YCaTe₂ in Fd3̄m, no. 227, (100) surface plane
functional: r2SCAN
γ_surf: 0.38 J/m2

NaSiB6 in Cmce
functional: r²SCAN+rVV10
V/N: 9.3 Å³/atom

3R-WS2 in R3m
functional: rev-vdW-DF2
enthalpy of formation: -0.89 eV per atom
measured: WS2 (P63/mmc): formation enthalpy -62 kcal/mol (298 K)

GeSbTe₃ in R3m, no. 160
functional: vdW-DF-cx
enthalpy of formation: -0.08 eV per atom